YGeTaO6 [P-31c]
functional: HSE06
theoretical band gap: 5.25 eV

potassium hexafluorogallate (K<sub>3</sub>GaF<sub>6</sub>) [I4/m, #87]
functional: HSE06
theoretical smallest direct gap: 8.350 eV